DFT results

Formula, Case, Theory, Remark, Result
"slab model of the orthorhombic Pbcn HfO2 (110) surface (free-standing, 4 cation layers)", "indexed on a 4.9 × 5.7 × 5.2 Å cell, with 3 H2O taken up on each face per 39 Å² cell", r2SCAN+rVV10, not checked against measurements, "average net cation charge from Bader analysis in cation layer 1 from the surface, mean of both surfaces 2.67 e; average net cation charge from Bader analysis in cation layer 2 from the surface, mean of both surfaces 2.67 e"
antipolar Pbca ZrO2 (100) slab in vacuum (6 cation layers), "indexed on a 10.1 × 5.3 × 5.1 Å cell, with 1 HCl taken up on each face per 27 Å² cell", r2SCAN+rVV10, not checked against measurements, "average net cation charge from Bader analysis in cation layer 1 from the surface, mean of both surfaces 2.63 e; average net cation charge from Bader analysis in cation layer 2 from the surface, mean of both surfaces 2.68 e; average net cation charge from Bader analysis in cation layer 3 from the surface, mean of both surfaces 2.68 e"
a free-standing (001) film of 8 cation layers cut from monoclinic (P21/c) Hf0.5Zr0.5O2, "Hf and Zr in alternate planes, with 2 × (O replaced by 2 F) on each face per 27 Å² cell", r2SCAN+rVV10, not checked against measurements, average Bader charge per cation in cation layer 1 from the higher-E_vac surface 2.76 e; average Bader charge per cation in cation layer 2 from the higher-E_vac surface 2.66 e; average Bader charge per cation in cation layer 3 from the higher-E_vac surface 2.66 e; average Bader charge per cation in cation layer 4 from the higher-E_vac surface 2.66 e; average Bader charge per cation in cation layer 5 from the higher-E_vac surface 2.66 e; average Bader charge per cation in cation layer 6 from the higher-E_vac surface 2.66 e